Calculated properties

We ran r2SCAN on C on Si's site near the interface of nitrided SiO2 on the polar faces of 4H-SiC (1.1 Å into the 4H-SiC from interface 2, the C face, (000-1), of 4H-SiC against nitrided SiO2, at a site bonded to 2 C + 2 N) (remark: one site in one model; includes a wider rearrangement of the stack; its rebonding leaves an atom further out short of a bond; the same calculation in HSE06 missed its lab check) and found that its effective electron correlation energy, U_eff, of the defect in charge state 0 is 0.44 eV.